Ga2Al2AsSb3 (space group P3m1) (+2% biaxial strain in the (11-20) plane) was studied in vdW-DF3-opt2, where its average DOS within approximately ±0.2 eV of the Fermi level equals 0.032 states/eV per atom, its E$_{strain}$ equals 6.859 meV atom⁻¹ and its mean in-plane normal stress in the tension-positive convention equals 2.101 GPa.
Within LDA (VWN), tetragonal Al$_{2}$GaSiSr (space group I4mm) is found to have an average DOS within approximately ±0.2 eV of the Fermi level of 0.464 states/eV per atom.
TiWP2 (space group P-3m1) was studied in DFT-PBEsol, where its average DOS within approximately ±0.2 eV of the Fermi level equals 0.408 states/eV per atom, its Fermi velocity averaged over the Fermi surface equals 3.222 10⁵ m/s, its polycrystalline shear modulus in the Voigt-Reuss-Hill approximation equals 133.4 GPa, its Young's modulus E in the Hill approximation equals 326.6 GPa, its elastic constant C$_{11}$ equals 292.1 GPa and its elastic constant C$_{12}$ equals 100.9 GPa.
Within rMS-RPBEl, hexagonal AuTiZn$_{4}$ (space group P6/mmm) (on the lattice of ZrAuZn4) (remark: doubtful: the cell isn't fully relaxed) is found to have an average DOS within approximately ±0.2 eV of the Fermi level of 0.520 states/eV per atom.
trigonal C$_{4}$SiTiV$_{2}$ (space group P3m1) (on the lattice of Ta2TiSiC4) was studied in DFT-HSE06, where its average DOS within approximately ±0.2 eV of the Fermi level equals 0.303 states/eV per atom.
tetragonal Ag$_{2}$Pt (space group I4/mmm) was studied in rMS-RPBEl, where its average DOS within approximately ±0.2 eV of the Fermi level equals 0.407 states/eV per atom and its Fermi velocity averaged over the Fermi surface equals 8.332 10⁵ m/s.
Within DFT-PBEsol, tetragonal Ge$_{2}$HfV$_{2}$Zr (space group I4mm) is found to have an average DOS within approximately ±0.2 eV of the Fermi level of 0.543 states/eV per atom, a polycrystalline shear modulus in the Voigt-Reuss-Hill approximation of 80.01 GPa, a Young's modulus E in the Hill approximation of 206.3 GPa, an elastic constant C$_{11}$ of 211.5 GPa, an elastic constant C$_{12}$ of 165.9 GPa and an elastic constant C$_{13}$ of 100.8 GPa.
monoclinic NbSi$_{4}$Zr$_{3}$ (space group Pm) was studied in AM05, where its average DOS within approximately ±0.2 eV of the Fermi level equals 0.415 states/eV per atom.
Within DFT-PBEsol, hexagonal B$_{6}$Nb$_{2}$Y (space group P6/mmm) is found to have an average DOS within approximately ±0.2 eV of the Fermi level of 0.226 states/eV per atom, a polycrystalline shear modulus in the Voigt-Reuss-Hill approximation of 211.8 GPa, a Young's modulus E in the Hill approximation of 497.5 GPa, an elastic constant C$_{11}$ of 555.2 GPa, an elastic constant C$_{12}$ of 73.60 GPa and an elastic constant C$_{13}$ of 158.7 GPa.
tetragonal NbPtRu$_{2}$ (space group P4/mmm) was studied in LAK, where its average DOS within approximately ±0.2 eV of the Fermi level equals 0.716 states/eV per atom and its Fermi velocity averaged over the Fermi surface equals 4.775 10⁵ m/s.
Within AM05, AgCu7 (space group P4/mmm) is found to have an average DOS within approximately ±0.2 eV of the Fermi level of 0.293 states/eV per atom.
Within DFT-HSE06, ε-Cu$_{3}$Sn (space group Pmmn) (+4.5% shear strain between [010] and [100]) is found to have an average DOS within approximately ±0.2 eV of the Fermi level of 0.211 states/eV per atom, an E$_{strain}$ of 4.617 meV atom⁻¹ and a shearing stress (τ) of 2.260 GPa.
monoclinic SSe$_{3}$Ti$_{2}$ (space group Pm) was studied in rVV10, where its average DOS within approximately ±0.2 eV of the Fermi level equals 0.272 states/eV per atom.
tetragonal B$_{2}$RuTi$_{2}$ (space group P4/mbm) was studied in rMS-RPBEl, where its average DOS within approximately ±0.2 eV of the Fermi level equals 0.194 states/eV per atom.
orthorhombic CoIn$_{2}$Ir$_{3}$Zr$_{2}$ (space group C222) (+1% biaxial strain in the (010) plane) was studied in HSEsol, where its average DOS within approximately ±0.2 eV of the Fermi level equals 0.199 states/eV per atom, its E$_{strain}$ equals 3.047 meV atom⁻¹ and its mean in-plane normal stress in the tension-positive convention equals 3.002 GPa.
Within WC, NbPd2Sn (space group Fm-3m) is found to have an average DOS within approximately ±0.2 eV of the Fermi level of 0.698 states/eV per atom and a Fermi velocity averaged over the Fermi surface of 3.872 10⁵ m/s.